Computed values

formula	space group	system	functional	remark	result	observed
CuMgRuZn	Pmmm	+1.2% equibiaxial strain in (001)	LAK	-	density of states within about 0.2 eV of the Fermi level 0.417 states/eV per atom; mean Fermi velocity 4.551 10⁵ m/s	-
Os3Pd4	C2/m	on the lattice of Fe3Pd4	BEEF-vdW	-	density of states within about 0.2 eV of the Fermi level 1.081 states/eV per atom	-
KRhBr6	R-3	-	r2SCAN	doubtful: a missing or small moment may come from starting with too little spin, or none	density of states within about 0.2 eV of the Fermi level 1.059 states/eV per atom	-
MgZr4Co5	P4/mmm	-	r2SCAN	doubtful	density of states within about 0.2 eV of the Fermi level 0.503 states/eV per atom; largest spin moment on one atom 1.430 μB	-
InZr₇	Cmmm	under an applied pressure of 3 GPa	GAM	-	density of states within about 0.2 eV of the Fermi level 1.214 states/eV per atom	-
CrB-type BV	-	uniaxially strained by -1.5% along [100]	r2SCAN	-	density of states within about 0.2 eV of the Fermi level 0.287 states/eV per atom; mean Fermi velocity 4.247 10⁵ m/s; energy relative to the unstrained cell 3.133 meV/atom; uniaxial stress, positive in tension -7.420 GPa	-
AgHfLaN	Cmcm	-	AM05	-	density of states within about 0.2 eV of the Fermi level 0.478 states/eV per atom	-
Mo₃P₂	P4/mbm	-	WC	-	density of states within about 0.2 eV of the Fermi level 0.779 states/eV per atom	-
PuSb	P4/mmm	-	HSE06	-	density of states within about 0.2 eV of the Fermi level 0.861 states/eV per atom; spin polarisation near the Fermi level 53.89 %; largest spin moment on one atom 5.164 μB	PuSb (NaCl type, Fm-3m): ordered moment = 0.75 μB (for Pu, ferromagnetic phase)
Ti2WMn3	P4/mmm	-	r2SCAN	-	density of states within about 0.2 eV of the Fermi level 0.439 states/eV per atom; spin polarisation near the Fermi level -42.66 %; largest spin moment on one atom 1.470 μB	-
AuCo₇	Fm3̄m	at the lattice parameters of Co₇Cu	revTPSS	-	density of states within about 0.2 eV of the Fermi level 1.121 states/eV per atom; spin polarisation near the Fermi level -77.92 %; largest spin moment on one atom 1.656 μB	-
Ag₃Cu₄Pt	Pmm2	+1.5% biaxial strain parallel to (100), zero out-of-plane strain	vdW-DF-C09	-	density of states within about 0.2 eV of the Fermi level 0.246 states/eV per atom	-
AgPt₄Zn₃	I4/mmm	at the lattice parameters of MgPt₄Zn₃	HLE17	-	density of states within about 0.2 eV of the Fermi level 0.207 states/eV per atom	-
Lu3GaO	Pm-3m	-	TM	-	density of states within about 0.2 eV of the Fermi level 0.605 states/eV per atom	-
Al₄RhRu₃	Cmmm	-	PBEsol	-	density of states within about 0.2 eV of the Fermi level 0.624 states/eV per atom	-
Al₅Ni₄Ti	P4/mmm	+2% biaxial strain parallel to (001), zero out-of-plane strain	r2SCAN	-	density of states within about 0.2 eV of the Fermi level 0.482 states/eV per atom; energy relative to the unstrained cell 10.26 meV/atom; mean in-plane stress, positive in tension 6.448 GPa	-